Simulation summary

DFT (LDA) gives a (100) slab of PtNi2Cu5 intermetallic (I4/mmm, no. 139) (7.2 Å thin film) (remark: doubtful: it includes the strain energy of another functional's geometry) a specific surface energy of 2.55 J/m^2.